First-principles data

Crystal, Space group, Functional, Calculated band gap [eV]
monoclinic Be1 Cd4 S6 Zn1, Cm, DFT-LDA, 1.4
Ca2ScO3, Immm, HSE06 hybrid DFT, 0.0